RPBE//rev-vdW-DF2 gives the reaction Pt(acac)2(g) + 3/4 CH3CH(CH3)OH(g) → Pt(s) + 7/4 Hacac(g) + 3/4 CH3C(CH3)O(g) + 3/8 C2H4(g) + 1/2 CO(g) (Hacac: acetylacetone (enol), acac: acetylacetonate) (remark: this method missed its lab check, putting depositions too far uphill) an electronic reaction energy of -0.35 eV, a reaction free energy with each gas at 1 bar (200 °C) of -1.95 eV, a reaction free energy with each gas at 1 bar (300 °C) of -2.24 eV and a reaction free energy with each gas at 1 bar (400 °C) of -2.53 eV.
B3LYP-D4/C-PCM predicts that the first transition state for Zr–O bond cleavage in Zr(OH)F2-OZr(OH)3 (ZrO2 cluster model) by HF in water (3 further explicit waters, etchant at 1 mol/L, a path on which the metal first binds the new group; at this point: Zr-F forms and H transfer) has a Zr-O distance (bond to the leaving group) of 1.968 Å, a magnitude of the imaginary frequency of 57 cm-1, a Zr-F distance (forming bond) of 3.345 Å and an angle between the forming bond and the bond to the leaving group of 70 degrees.
r²SCAN + one-dimensional multiphonon theory with HSE06 coupling predicts that B on C's site next to Mg on Si's site in 4H-SiC (P63mc) (on the quasi-cubic site of C and the quasi-cubic site of Si, net spin 0 μB at charge -1 and 1 μB at charge -2, in a metastable form at charge -1) (remark: other routes probably dominate; such values missed their lab check badly, and real capture can be far faster) has a direct multiphonon capture cross-section at 300 K (electron capture at charge -1) of 7e-20 cm².
HSE06 on r²SCAN geometries gives a Ga atom (bonded to 4 O; 3.29 Å from the defect) at an O vacancy holding one H (charge -1; as H on metal; the missing O was bonded to 1 In and 2 Ga; nearest metals Ga at 1.4 Å, Ga at 1.6 Å, In at 2.4 Å, Ga at 2.8 Å and Ga at 3.4 Å) in non-crystalline In-Ga oxide of metal composition In:Ga = 1:5 (remark: such values missed their lab check; a learned potential made the glass; metals trap two of the electrons, and in HSE06 such forms are almost never as stable as charge +1) a quadrupole coupling C_Q of ⁷¹Ga of -25.3 MHz.